First-principles data

Q: What does RPBE at r2SCAN's lattice give for the B_Si–S_O center in quartz (O2Si) (space group P3221, #154) (charge +2, C1 symmetry)?
A: The mean distance from B to 2 O neighbours (for the defect's B) is 1.341 Å.

Q: What does HSE06 at r2SCAN's lattice give for B_i in baddeleyite-type HfO2 (charge +1, C1 symmetry)?
A: The mean distance from B to 2 O neighbours (for the defect's B) is 1.412 Å.